DFT results

With RPBE//rev-vdW-DF2, we obtain for *NH3 + *O → *NH2 + *OH on ScSi(010) (Sc/Si-terminated, cell axes c < a < b) (remark: not checked against measurements) a reaction energy (each species adsorbed separately) of -0.54 eV.
With PBE0-D3(BJ) on r²SCAN+rVV10 geometries, we obtain for the reaction As-Se + H2 → As-H + H-Se of one molecule with one As-Se bond in amorphous As2Se3 (lowest found in a search over such bonds) (remark: the same calculation in r2SCAN+rVV10 missed its lab check on reaction energies; a learned potential made the glass) a reaction energy (from the free gas and the empty glass, negative if favourable) of -0.10 eV.